Simulation summary

With ωB97M-V/SMD//B3LYP-D4 with 12 explicit outer waters, we obtain for [In(C7H3NO4)(H2O)4]+ in aqueous media (pentagonal bipyramidal, singlet, ligand bound by 2 carboxyl O and 1 ring N; ligand, in any protonation state: dipicolinate) a total intrinsic atomic orbital charge on the outer waters of 0.33 e.

With r²SCAN+rVV10 on rescaled rev-vdW-DF2 geometries, we obtain for the CoSi(100) slab with one Sb atom substituted at the Co site 0.9 Å below its Co/Si-terminated surface (Sb shifts off the site during geometry optimization) (remark: the same calculation in rev-vdW-DF2 missed its lab check on pure metals; the slab may have a lower magnetic state; reference state: metastable, as a structure with a displaced host atom lies over 1 eV lower) a segregation energy (from the like site 4.3 Å deep, negative if this site is favored) of -5.95 eV.

Calculations on the gas-phase dissociation MoCpH(CO)⁻ → MoCp(CO) + H⁻ with ωB97M-V//ωB97X-D3(BJ) (remark: not checked against measurements; a ground state's spin is unsure) yield a dissociation energy at 0 K of 3.27 eV.

With ωB97M-V//r²SCAN+rVV10, we obtain for the ligand transfer F* + Si(CH3)3(NMe2) → NMe2* + SiF(CH3)3, which hands NMe2 to a top Si atom (originally bonded to 3 O and 1 F) on α-cristobalite SiO2(101) with 4.9 × 10¹⁴ F atoms per cm² (1.63 nm² slab cell) (remark: r2SCAN+rVV10 missed its lab check on barriers) an activation barrier (from the adsorbed state) of 1.21 eV, a transition-state energy (relative to the separated reactants) of 0.57 eV, a reverse barrier (from the adsorbed products) of 1.46 eV and an overall barrier (largest rise from any state to a later one, desorption included) of 1.21 eV.

Calculations on the reaction AlMe2(OiPr) → C5H12AlO* + H* (by C-H scission; AlMe2(OiPr) = isopropoxodimethylaluminium) at a full inhibitor layer of acetylacetone (enol) (bound by Hacac → C5H7O2* + ½ H2; 2.7 per nm²) on clean Cu(111) (A = 1.48 nm², P = 10 Pa) with transition-state theory on r²SCAN+rVV10 (remark: not checked against measurements; the inhibitors move aside, over an unknown barrier; with estimated vibrations) yield a log10 of the prefactor of the reaction from the adsorbed state in s⁻¹ (250 °C) of 13.1 and a log10 of the rate constant of the reaction from the adsorbed state in s⁻¹ (250 °C) of -6.8.

Calculations on the P-4m2 phase of Si3Ge with aluminum substituted for 2.08% of its silicon atoms (7.5×10²⁰ dopants per cm³) (ordered alloy, periodic array of neutral dopants, site beside 2 Si and 2 Ge, at the undoped r2SCAN lattice, site symmetry mm2, no spin-orbit coupling) with TASK on r²SCAN geometries (remark: not checked against measurements; another form is close in energy, and other methods may prefer it) yield a shift of the valence band edge on doping (aligned at the host's cores) of 0.108 eV, a spectral weight kept by the valence band edge of 97 %, a share of the valence band edge on Al of 1.9 %, a shift of the conduction band edge on doping (aligned at the host's cores) of 0.058 eV, a spectral weight kept by the conduction band edge of 98 % and a share of the conduction band edge on Al of 0.8 %.

Calculations on the band of the Hf-O stretch of OH bonded to Hf (mixed with the torsion of OH bonded to Hf; 2 modes per cell) at the reacting site before the step O-H* + HfI4 → O-HfI3* + HI on hydroxylated m-HfO2(-111) with 2.3 terminal and 2.3 bridging OH groups per nm² (1.3 nm² per periodic cell) with r²SCAN+rVV10 (remark: less sure, as it couples to atoms that were held) yield a share of the named motion in the band of 71 %.

Calculations on the point defect Na_Ga in gallium nitride (charge -1, spin 1/2, about Cs symmetry, nucleus: N with 4 Ga at 1.94 to 1.96 Å, 2.93 Å from the atom with the most spin, mean of 2 alike) with PBEsol on HSE06 geometries yield an isotropic ¹⁴N hyperfine coupling a of 2.83 MHz, an axial ¹⁴N hyperfine coupling b (A∥ = a + 2b) of 2.60 MHz, a quadrupole coupling eQVzz/h of ¹⁴N of 0.16 MHz and a net spin on the atom (in its Voronoi cell) of 0.049 electrons.

With DFT-r2SCAN, we obtain for an O atom (bonded to 4 In; 3.81 Å from the defect) at an O vacancy holding one H (charge +1; as H on metal; the missing O was bonded to 3 In and 1 Ga; nearest metals Ga at 2.0 Å, In at 2.3 Å, In at 2.4 Å, In at 2.5 Å and In at 2.9 Å) in amorphous In-Ga-Zn oxide (In:Ga:Zn = 3:1:1) (remark: such values missed their lab check; a learned potential made the glass) a quadrupole coupling C_Q of ¹⁷O of -2.38 MHz and a field-gradient asymmetry η of 0.36.

Calculations on an O atom (neighbours Zn at 1.88 Å (which has 4 O), Ga at 1.91 Å (5 O), In at 2.09 Å (6 O)) in amorphous InGaZnO4 (cooled at 3 K/ps) (defect-free, quenched sample 3, 1 eV broadening, energy scale calibrated to ZnO's measured peak) with r²SCAN with half a core hole (remark: not checked against measurements; a learned potential made the glass) yield a peak cross-section of the O K-edge absorption (1st of 2 peaks) of 0.84 Mb and a peak cross-section of the O K-edge absorption (2nd of 2 peaks) of 1.05 Mb.

With DFT-HSE06, we obtain for orthorhombic NbPtGe (Pnma) (r²SCAN geometry, b < a < c setting) a mean Fermi velocity of 3.76 ×10⁵ m/s.

Calculations on the gas-phase dissociation ZnEt(SH)⁺ → ZnEt⁺ + SH with ωB97M-V//ωB97X-D3(BJ) (remark: not checked against measurements) yield a dissociation energy at 0 K of 1.61 eV.

With DFT-r2SCAN, we obtain for a Zn atom (bonded to 4 O; 3.88 Å from the defect) at interstitial H (charge -1; as H on metal; nearest metals Zn at 1.7 Å, In at 1.9 Å, Zn at 2.8 Å, Zn at 2.9 Å and Zn at 3.2 Å) in amorphous In-Ga-Zn oxide (In:Ga:Zn = 1:3:6) (remark: not checked against measurements; a learned potential made the glass; usually not the lowest form at this charge; without the cell's charged background, about 0.2 eV higher per unit of positive charge; with the core hole its sign may differ) an initial-state Zn 1s binding-energy shift (relative to its element's mean in the defect-free film) of -0.21 eV and an initial-state Zn 1s binding-energy shift (relative to the same atom without the defect) of -0.09 eV.

With DFT-HSE06, we obtain for Ge on Al's site next to Si on Al's site in wurtzite AlN (P63mc) (in its lowest form at each charge) (remark: not checked against measurements) a relaxation volume (charge 0) of 4.9 Å³, a slope of the formation energy with tensile biaxial strain in the (001) plane (charge 0) of 55 meV/%, a slope of the formation energy with tensile strain under uniaxial stress along [100] (charge 0, minimum over orientations) of 14 meV/% and a slope of the formation energy with tensile strain under uniaxial stress along [100] (charge 0, maximum over orientations) of 31 meV/%.

Calculations on an O atom (of a hydroxyl; neighbours Zn at 1.93 Å (which has 4 O), In at 2.13 Å (6 O), In at 2.29 Å (5 O); H at 1.044 Å; 1.04 Å from the defect) at interstitial H (charge -1; as a hydroxyl; nearest metals Zn at 2.3 Å, Ga at 2.4 Å, Ga at 2.4 Å, In at 2.8 Å and In at 2.9 Å) in amorphous InGaZnO_x (In/Ga/Zn molar ratio 2/2/1) with DFT-r2SCAN (remark: such values missed their lab check; a learned potential made the glass; it may ionize in a larger cell; metals trap two of the electrons, and in HSE06 such forms are almost never as stable as charge +1) yield a quadrupole coupling C_Q of ¹⁷O of -1.76 MHz and a field-gradient asymmetry η of 0.84.

With transition-state theory on optB88-vdW//r²SCAN+rVV10, we obtain for TiCl4 adsorbed on clean Mo(110) (in-plane cell area 1.12 nm²) (remark: not checked against measurements; the adsorbed molecule has a nearly broken bond) a Arrhenius activation energy of molecular desorption (250 °C) of 3.46 eV, a log10 of the rate constant of molecular desorption in s⁻¹ (150 °C) of -24.7, a log10 of the rate constant of molecular desorption in s⁻¹ (250 °C) of -16.8, a log10 of the rate constant of molecular desorption in s⁻¹ (350 °C) of -11.4 and a log10 of the rate constant of molecular desorption in s⁻¹ (450 °C) of -7.6.